Computed values

crystal  space group  system  theory  calculated minimum vertical band gap [eV]
(11-20)-oriented CsAgSnCl6 surface  P312  13.6 Å film  DFT-PBEsol  1.702
(001)-oriented Cs2MgCl4 surface  I4/mmm  8.4 Å film  N12-SX  5.666